## wurtzite zinc monoxide, $\mathrm{Cu_{Zn}}$-$\mathrm{Ga_{Zn}}$ pair, in the q = 0 charge state
r²SCAN results
remark: such values missed their lab check, which had only other elements
initial-state ΔBE(Zn 2p) vs. defect-free crystal (single atom at r = 2.7 Å from defect center): 0.08 eV
initial-state ΔBE(Zn 2p) vs. defect-free crystal (single atom at r = 2.8 Å from defect center): 0.00 eV
initial-state ΔBE(Zn 2p) vs. defect-free crystal (single atom at r = 3.5 Å from defect center): -0.12 eV
initial-state ΔBE(Zn 2p) vs. defect-free crystal (single atom at r = 4.0 Å from defect center): -0.03 eV
Zn 2p binding energy shift from the defect-free crystal in the initial-state approximation, for one atom 4.1 Å from the defect centre (lower value of 2 site types at this distance): -0.17 eV
initial-state Zn 2p core-level binding energy shift relative to the pristine crystal for an atom 4.1 Å from the defect center (higher value of 2 inequivalent site types at that distance): -0.10 eV

## zinc-blende ZnSe (F-43m), vacancy of Se next to a vacancy of Zn, charge -2
r²SCAN results
remark: such values missed their lab check, which had only other elements
initial-state chemical shift of the Zn 2p binding energy with respect to the defect-free host, averaged over 3 atoms located 2.6 Å from the center of the defect: -0.45 eV
initial-state chemical shift of the Se 3d binding energy with respect to the defect-free host, averaged over 3 atoms located 2.9 Å from the center of the defect: -1.37 eV
initial-state chemical shift of the Se 3d binding energy with respect to the defect-free host, averaged over 6 atoms located 4.0 Å from the center of the defect: -0.63 eV
initial-state chemical shift of the Zn 2p binding energy with respect to the defect-free host, averaged over 5 atoms located 4.1 Å from the center of the defect: -0.80 eV

## sphalerite (zinc monosulfide), $\mathrm{H_{i}}$-$\mathrm{H_{i}}$ pair, in the q = 0 charge state
r²SCAN results
remark: such values missed their lab check, which had only other elements
initial-state chemical shift of the Zn 2p binding energy with respect to the defect-free host, averaged over 4 atoms located 2.4 Å from the center of the defect: -0.02 eV
initial-state chemical shift of the S 2p binding energy with respect to the defect-free host, averaged over 6 atoms located 2.7 Å from the center of the defect: -0.06 eV
initial-state chemical shift of the Zn 2p binding energy with respect to the defect-free host, averaged over 6 atoms located 4.5 Å from the center of the defect: -0.01 eV